| Formula | Space group | Method | Mixing enthalpy with respect to P21/c LiH4PCO3 and P21/c LiH4AsCO3 [meV per atom] |
|---|---|---|---|
| Li4H16AsP3C4O12 | P1 | HSE06+D3 | 0.490 |